Simulation summary

[rVV10] Ge4SSe3 in P21/m (remark: without LO-TO splitting): maximum zone-center phonon frequency (no LO-TO splitting) = 271 cm^-1
[DFT (PBEsol)] Cd₄SnS₅ in I4/mmm, tetragonal (remark: without LO-TO splitting): maximum zone-center phonon frequency (no LO-TO splitting) = 262 cm^-1
[SevenNet-l3i5 (machine-learned potential)] Sc₂Ni₂Zn in Immm, orthorhombic (remark: without LO-TO splitting): maximum zone-center phonon frequency (no LO-TO splitting) = 274 cm^-1
[DFT (PBEsol)] MgBiS₂Br in C2/m, monoclinic (remark: without LO-TO splitting): maximum zone-center phonon frequency (no LO-TO splitting) = 342 cm^-1
[PET-OMat-S (machine-learned potential)] CdZn4Se2Te3 in R3m (remark: without LO-TO splitting): maximum zone-center phonon frequency (no LO-TO splitting) = 212 cm^-1
[PET-OMat-S (machine-learned potential)] Fe₂Sb₃ in R-3c, rhombohedral (remark: without LO-TO splitting): maximum zone-center phonon frequency (no LO-TO splitting) = 260 cm^-1
[PET-OMAD-S (machine-learned potential)] TaRh₂Al in P4/mmm, tetragonal (remark: without LO-TO splitting): maximum zone-center phonon frequency (no LO-TO splitting) = 330 cm^-1
[PET-MAD-S 1.6 (machine-learned potential)] CaRuAsF in P4/nmm, tetragonal (remark: without LO-TO splitting): maximum zone-center phonon frequency (no LO-TO splitting) = 297 cm^-1
[DFT (PBEsol)] BeZnGe₂As₄ in I-42m, tetragonal (remark: without LO-TO splitting): maximum zone-center phonon frequency (no LO-TO splitting) = 530 cm^-1
[DFT (PBEsol)] HfTiBi in Pnma (remark: without LO-TO splitting): maximum zone-center phonon frequency (no LO-TO splitting) = 285 cm^-1
[MACE-MPA-0 (machine-learned potential)] Zr5Mo in P4/mmm (remark: without LO-TO splitting): maximum zone-center phonon frequency (no LO-TO splitting) = 142 cm^-1
[DFT (PBEsol)] YScRhPt in P4mm, tetragonal (remark: without LO-TO splitting): maximum zone-center phonon frequency (no LO-TO splitting) = 270 cm^-1
[PET-MAD-S 1.6+D3(BJ) (machine-learned potential)] ZrSeHI in R3m, rhombohedral (remark: without LO-TO splitting): maximum zone-center phonon frequency (no LO-TO splitting) = 995 cm^-1
[MACE-MPA-0 (machine-learned potential)] CrTiHfN₃ in P3m1, trigonal (remark: not the ground state; without LO-TO splitting): maximum zone-center phonon frequency (no LO-TO splitting) = 481 cm^-1
[DFT (PBEsol)] KBaHgSb in F-43m, cubic (remark: without LO-TO splitting): maximum zone-center phonon frequency (no LO-TO splitting) = 124 cm^-1
[PET-OMat-S (machine-learned potential)] Ru₂Ir₃Co₂ in C2/m, monoclinic (remark: without LO-TO splitting): maximum zone-center phonon frequency (no LO-TO splitting) = 224 cm^-1